{"formula": "Ta3SnC4", "sg": "Pm", "xc": "PET-OMat-S (machine-learned potential)", "bulk modulus [GPa]": 158}